Simulation summary

Crystal  Case  Method  Remark  Result
freestanding ($\bar{1}$01)-oriented monoclinic Hf$_{0.5}$Zr$_{0.5}$O$_2$ (P21/c) thin film with a thickness of 8 cation layers  Hf and Zr in alternate planes, with 2 H2O taken up on each face per 35 Å² cell  r2SCAN+rVV10  the same calculation in HSE06 missed its lab check; sensitive to the arrangement of H; the k-mesh can miss a band edge  depth of the bulk valence band maximum below the average of the two surface vacuum levels 6.60 eV
freestanding HfO$_2$ membrane with (101) faces and 5 cation layers, derived from the tetragonal P42/nmc polymorph  indexed on a 3.6 × 3.6 × 5.2 Å cell, with 3 H2O taken up on each face per 45 Å² cell  one-shot HSE06 on r2SCAN+rVV10 orbitals and geometries  not checked against measurements; it may have no barrier to the lower form; sensitive to the arrangement of H; only metastable; the k-mesh can miss a band edge  average ionization potential of the two surfaces 7.19 eV; E$_{vac}$ − E$_{CBM}$ averaged over both faces 0.86 eV; computed band gap E$_g$ (counting any surface states) 6.33 eV
freestanding ZrO$_2$ membrane with (112) faces and 10 cation layers, derived from the tetragonal P42/nmc polymorph  indexed on a 3.6 × 3.6 × 5.2 Å cell, bare  one-shot HSE06 on r2SCAN+rVV10 orbitals and geometries  this method missed its lab check; the k-mesh can miss a band edge  depth of the bulk valence band maximum below the average of the two surface vacuum levels 7.76 eV